Simulation summary

optB86b-vdW run on Sn₃Se₄ (R3̄m, no. 166) finished: heat of formation = -0.4 eV atom⁻¹
PBE0 run on Ca₄IrO₆ (R3̄c, no. 167) finished: heat of formation = -2.4 eV atom⁻¹
r2SCANh run on Tl₂HgSiSe₄ (I4̄2m, no. 121) finished: heat of formation = -0.5 eV atom⁻¹
HSE06+D3 run on defect chalcopyrite CdIn2Te4 (I-4) finished: heat of formation = -0.4 eV atom⁻¹
DFT (r2SCAN) run on antiperovskite Sc₃SnC finished: heat of formation = -0.9 eV atom⁻¹
DFT (r2SCAN) run on Ni₃Pt₂B₂ (C2/m, no. 12) finished: heat of formation = -0.2 eV atom⁻¹
hybrid DFT (HSE06) run on CuIn₂AsTe₂ (I4̄m2, no. 119) finished: heat of formation = -0.4 eV atom⁻¹
r2SCAN+rVV10 run on Zn₂GeO₄ (R3̄, no. 148) finished: heat of formation = -1.8 eV atom⁻¹
r2SCAN+rVV10 run on Cs₂SiSe₃ (C2/m, no. 12) finished: heat of formation = -1.2 eV atom⁻¹
vdW-DF3-opt2 run on ZnRe₂O₈ (P3̄m1, no. 164) finished: heat of formation = -1.7 eV atom⁻¹
DFT (r2SCAN) run on TiPd₂Al₃ (P4/mmm, no. 123) finished: heat of formation = -0.7 eV atom⁻¹
DFT (r2SCAN) run on LaAu₂Al₃ (P6/mmm, no. 191) finished: heat of formation = -0.7 eV atom⁻¹
HSEsol run on Zn2PN3 (Cmc21) finished: heat of formation = -0.6 eV atom⁻¹
rev-vdW-DF2 run on Ac2Ga2Te (R-3m) finished: heat of formation = -1.1 eV atom⁻¹
DFT (r2SCAN) run on Cu3Au-type HfRh₃ finished: heat of formation = -0.8 eV atom⁻¹
r2SCANh run on CaIn₂O₄ (Pnma, no. 62) finished: heat of formation = -2.3 eV atom⁻¹